1. RhCu4Au3 (#139): r2SCAN meta-GGA (remark: metallic, and in good metals electrons carry most of the heat) B/G 3.70, v_l 4.06 km/s, shear sound velocity 1.81 km/s, average speed of sound 2.04 km/s, T_D 252 K, minimum lattice thermal conductivity κ_min 0.74 W/m-K